Calculations on Ag5Se4 (I4/m, #87) with PET-MAD-S 1.6 (machine-learned potential) yield a K0 of 47 GPa.